DFT results

DFT (PBEsol) run on La2GeTiO6 (R-3) finished: CBM effective mass = 0.72 m₀
DFT (r2SCAN) run on rhombohedral Y₃NO₃ (R3̄m, #166) finished: CBM effective mass = 0.58 m₀
DFT (PBEsol) run on trigonal Cd₃BeSTe₃ (P3m1, #156) finished: CBM effective mass = 0.10 m₀
DFT (LDA) run on tetragonal ScBiV₂O₈ (scandium bismuth vanadium oxide) (I4̄m2, #119) finished: CBM effective mass = 1.22 m₀
DFT (LDA) run on cubic Ag₃VTe₄ (silver vanadium telluride) (P4̄3m, #215) (remark: doubtful) finished: CBM effective mass = 1.43 m₀
DFT (r2SCAN) run on AgSeO3 (P21/m) (remark: doubtful: two programs disagree under PBEsol) finished: CBM effective mass = 1.63 m₀
rev-vdW-DF2 run on orthorhombic HgZnAg₂Cs₂Se₄ (C222, #21) (remark: doubtful: the gap is so narrow that the bands may be inverted) finished: CBM effective mass = 0.11 m₀
r2SCAN+D4 run on orthorhombic Au₂Cs₄PAs (Amm2, #38) finished: CBM effective mass = 0.42 m₀
DFT (PBEsol) run on monoclinic BaCaPtO₃ (barium calcium platinum oxide) (C2/m, #12) (remark: doubtful) finished: CBM effective mass = 0.40 m₀
optB88-vdW run on trigonal Li₂BaCaP₂ (lithium barium calcium phosphide) (P3̄m1, #164) finished: CBM effective mass = 0.46 m₀
mBEEF run on hexagonal ScInS₂ (scandium indium sulfide) (P6₃/mmc, #194) finished: CBM effective mass = 0.45 m₀
SCAN+rVV10 run on tetragonal AlKSiO₄ (I4̄, #82) finished: CBM effective mass = 0.51 m₀
DFT (PBEsol) run on monoclinic KLi₅F₆ (potassium lithium fluoride) (C2/m, #12) finished: CBM effective mass = 0.75 m₀
MVS run on CuYTe2 (R3m) (remark: doubtful) finished: CBM effective mass = 3.64 m₀
DFT (r2SCAN) run on trigonal Mg₃HgZn₄Se₈ (magnesium mercury zinc selenide) (P3m1, #156) finished: CBM effective mass = 0.14 m₀
DFT (LDA) run on rhombohedral B₂PN (R3m, #160) finished: CBM effective mass = 0.40 m₀